DFT results

When Au3LaNi2Sb4 [Cm, No. 8] is calculated with r2SCAN+rVV10, the computed band gap is 0.00 eV.